Calculated properties

| Crystal | Method | Remark | Transition-state Cu–N bond length for the bond being broken [Å] | Total net Bader charge of the adsorbed species in the TS geometry [e] | ZPE correction to Ea,fwd [eV] |
|---|---|---|---|---|---|
| the reaction Cu(CH3NC(CH2)NCH3)* → Cu* + CH3NC(CH2)NCH3* on Al/Cu-terminated θ-CuAl2(101) | rev-vdW-DF2 | the saddle has no imaginary mode on a rigid slab | 2.71 | -2.58 | -0.06 |